Simulation summary

crystal	symmetry	case	functional	remark	result
MgO	-	Sb dopant on a Mg site, BTE-RTA, T = 300 K, q = -1, n_def = 1e20 cm⁻³, carrier-phonon scattering not included	r²SCAN + T-matrix and Boltzmann transport	this method missed its lab check on dopants that give free carriers; the defect's scattering is probably a little low; may not be converged in the phonon mesh	vibrational frequency below which modes carry 50% of the phonon heat flux 7.8 THz; phonon mean free path at 50% cumulative thermal conductivity 11 nm
cubic Y2O3	Ia-3	Ge on Y's site next to a vacancy of O, charge -2, spin 1/2, on the Y site with 6 O at a mean 2.28 Å, about C1 symmetry, nucleus: Ge with 1 O at 1.93 Å and 1 Y at 2.94 Å, part of the defect and with the most spin	PBEsol on HSE06 geometries	the isotropic part lacks core polarization	isotropic component of the germanium-73 hyperfine tensor -82.1 MHz; b(⁷³Ge) (hyperfine tensor with A∥ = a + 2b) -28.1 MHz